Computed values

We ran DFT-LDA on As2 Co2 Sr1 (space group #139) ([001], [110] shear strain component = +6.75%) and found that its N(E) within ~0.2 eV of EF is 0.879 states/eV per atom, its near-EF spin polarization is 16.40 % and its maximum spin magnetic moment on a single atom is 0.294 μ_B.
We ran GGA-PBE on As1 Fe2 I1 (space group #187) (using the Fe2AsBr cell parameters) and found that its N(E) within ~0.2 eV of EF is 0.876 states/eV per atom, its avg. Fermi velocity vF is 1.983 10⁵ m/s, its near-EF spin polarization is -56.16 % and its maximum spin magnetic moment on a single atom is 1.708 μ_B.
When Cu2 La1 (space group #191) is calculated with DFT-LDA, the N(E) within ~0.2 eV of EF is 0.617 states/eV per atom.
We ran GGA-PBE on Mo2 Nb1 Si4 Zr1 (space group #47) and found that its N(E) within ~0.2 eV of EF is 0.563 states/eV per atom.
When Fe1 Ni1 Pd1 Pt1 (space group #47) (16 GPa) is calculated with GGA-PBE, the N(E) within ~0.2 eV of EF is 0.858 states/eV per atom, the avg. Fermi velocity vF is 3.063 10⁵ m/s, the near-EF spin polarization is -58.23 % and the maximum spin magnetic moment on a single atom is 3.084 μ_B.
We ran GGA-PBEsol on Hg1 Mg1 S2 (space group #123) and found that its N(E) within ~0.2 eV of EF is 0.221 states/eV per atom, its avg. Fermi velocity vF is 5.734 10⁵ m/s, its isotropic shear modulus μ (Hill approximation) is 31.30 GPa, its modulus of elasticity (Hill average) is 83.24 GPa, its second-order elastic constant C11 is 128.8 GPa and its second-order elastic constant C12 is 54.10 GPa.
When BiVSe4 (space group P2/m) is calculated with PBE+D3(BJ), the N(E) within ~0.2 eV of EF is 0.541 states/eV per atom, the near-EF spin polarization is 46.42 % and the maximum spin magnetic moment on a single atom is 0.653 μ_B.
When Cd5 Mg3 Y2 (space group #38) is calculated with SCAN, the N(E) within ~0.2 eV of EF is 0.481 states/eV per atom.
When Fe1 Ni2 (space group #139) is calculated with GGA-PBE, the N(E) within ~0.2 eV of EF is 0.808 states/eV per atom, the avg. Fermi velocity vF is 3.672 10⁵ m/s, the near-EF spin polarization is -52.04 % and the maximum spin magnetic moment on a single atom is 2.556 μ_B.
We ran r2SCAN meta-GGA on K2ZrMoO6 (space group P4/mmm) (at 6 GPa) and found that its N(E) within ~0.2 eV of EF is 0.107 states/eV per atom.
We ran GGA-PBE on NaCl-type neodymium monosulfide (-2.4% [001] uniaxial strain) and found that its N(E) within ~0.2 eV of EF is 1.729 states/eV per atom, its avg. Fermi velocity vF is 1.405 10⁵ m/s, its near-EF spin polarization is 83.22 %, its maximum spin magnetic moment on a single atom is 3.332 μ_B, its strain energy is 7.778 meV atom⁻¹ and its uniaxial stress (tension positive) is -4.584 GPa.
We ran r2SCAN meta-GGA on C2 Ge2 Si3 Sn1 (space group #25) and found that its N(E) within ~0.2 eV of EF is 0.198 states/eV per atom.